Simulation summary

- OH/H₂O-terminated GaN(0001) (3:1, one ligand on every top Ga) after HF adsorption at 7.6 nm⁻², A = 1.05 nm² per surface cell: r2SCAN+rVV10 (remark: a rebuilt layer, which a real surface needn't reach; from a provisional projection; the polar slab has an unscreened field; the starting surface has a lower form) mean ICOHP of the intact back bonds to Ga before the modification (lifted surface N bonded to 2 H of the added atoms) -5.64 eV, mean ICOHP of the intact back bonds to Ga after the modification (lifted surface N bonded to 2 H of the added atoms) -4.67 eV
- initially clean GaAs(110) after adsorption of 3.0 H atoms per nm², A = 1.35 nm² per surface cell: r2SCAN+rVV10 (remark: from a provisional projection) mean ICOHP of the intact back bonds to Ga before the modification (surface As bonded to 1 H of the added atoms) -5.25 eV, mean ICOHP of the intact back bonds to Ga after the modification (surface As bonded to 1 H of the added atoms) -4.87 eV